Calculated properties

Crystal; Space group; Theory; Remark; Result
Hg7SSe6; Imm2; MACE-MPA-0 (machine-learned potential); -; bulk elastic modulus 40 GPa
TaZr2C3; P-6m2; DFT-PBE; doubtful: it includes the strain energy of another functional's geometry; ΔE_f -0.6 eV atom⁻¹